Simulation summary

DD-r²SCANH with spin-orbit coupling gives Zn4TeS3 (P-43m) an excess of the smallest direct bandgap over the fundamental bandgap at the DD-r2SCANH level of 0.00 eV.

DD-r²SCANH with spin-orbit coupling gives Cu2CdGeSeS3 (Cm) an excess of the smallest direct bandgap over the fundamental bandgap at the DD-r2SCANH level of 0.00 eV.

DD-r²SCANH with spin-orbit coupling predicts that LaSi3N5 (P212121) has an excess of the smallest direct bandgap over the fundamental bandgap at the DD-r2SCANH level of 0.07 eV.

DD-r²SCANH with spin-orbit coupling predicts that ZnAlAsSe (Pmn21) has an excess of the smallest direct bandgap over the fundamental bandgap at the DD-r2SCANH level of 0.00 eV.

DD-r²SCANH with spin-orbit coupling predicts that BeSiAsP (Cc) has an excess of the smallest direct bandgap over the fundamental bandgap at the DD-r2SCANH level of 0.00 eV.

DD-r²SCANH with spin-orbit coupling gives BaSrLa4O8 (Pmc21) an excess of the smallest direct bandgap over the fundamental bandgap at the DD-r2SCANH level of 0.12 eV.

DD-r²SCANH with spin-orbit coupling gives barium zinc niobium oxide (P-3m1) an excess of the smallest direct bandgap over the fundamental bandgap at the DD-r2SCANH level of 0.23 eV.

DD-r²SCANH with spin-orbit coupling predicts that BaLa2ZnO5 (I4/mcm) has an excess of the smallest direct bandgap over the fundamental bandgap at the DD-r2SCANH level of 0.34 eV.

DD-r²SCANH predicts that neodymium orthoarsenate (P21/c) (remark: 4f levels left out) has an excess of the smallest direct bandgap over the fundamental bandgap at the DD-r2SCANH level of 0.06 eV.

DD-r²SCANH with spin-orbit coupling predicts that BaCaGaF7 (P21/c) has an excess of the smallest direct bandgap over the fundamental bandgap at the DD-r2SCANH level of 0.00 eV.

DD-r²SCANH with spin-orbit coupling gives Cu3SI (P21) an excess of the smallest direct bandgap over the fundamental bandgap at the DD-r2SCANH level of 0.00 eV.

DD-r²SCANH with spin-orbit coupling predicts that NaInSi2O6 (C2/c) has an excess of the smallest direct bandgap over the fundamental bandgap at the DD-r2SCANH level of 0.14 eV.

DD-r²SCANH with spin-orbit coupling gives Mg2CdSe3 (C2/c) an excess of the smallest direct bandgap over the fundamental bandgap at the DD-r2SCANH level of 0.00 eV.

DD-r²SCANH with spin-orbit coupling predicts that InAl2N3 (Cmc21) has an excess of the smallest direct bandgap over the fundamental bandgap at the DD-r2SCANH level of 0.04 eV.

DD-r²SCANH with spin-orbit coupling predicts that AgZn2GaS4 (I-4) has an excess of the smallest direct bandgap over the fundamental bandgap at the DD-r2SCANH level of 0.00 eV.

DD-r²SCANH with spin-orbit coupling gives RbCuO2 (Cmcm) an excess of the smallest direct bandgap over the fundamental bandgap at the DD-r2SCANH level of 0.39 eV.

DD-r²SCANH with spin-orbit coupling gives Y3BiS6 (P21) an excess of the smallest direct bandgap over the fundamental bandgap at the DD-r2SCANH level of 0.05 eV.

DD-r²SCANH with spin-orbit coupling gives Hg2CdZnS4 (I-42m) an excess of the smallest direct bandgap over the fundamental bandgap at the DD-r2SCANH level of 0.00 eV.

DD-r²SCANH with spin-orbit coupling gives CuC2H4SI (P-1) an excess of the smallest direct bandgap over the fundamental bandgap at the DD-r2SCANH level of 0.00 eV.

DD-r²SCANH with spin-orbit coupling gives PdGeS3 (C2/m) an excess of the smallest direct bandgap over the fundamental bandgap at the DD-r2SCANH level of 0.33 eV.

DD-r²SCANH with spin-orbit coupling gives Ba2WO5 (Pnma) an excess of the smallest direct bandgap over the fundamental bandgap at the DD-r2SCANH level of 0.05 eV.

DD-r²SCANH with spin-orbit coupling gives Ba2La3Ti3NbO15 (P3c1) an excess of the smallest direct bandgap over the fundamental bandgap at the DD-r2SCANH level of 0.00 eV.

DD-r²SCANH with spin-orbit coupling gives CaLaGa3O7 (Cmm2) an excess of the smallest direct bandgap over the fundamental bandgap at the DD-r2SCANH level of 0.00 eV.

DD-r²SCANH with spin-orbit coupling gives magnesium zirconium trioxide (R3c) an excess of the smallest direct bandgap over the fundamental bandgap at the DD-r2SCANH level of 0.00 eV.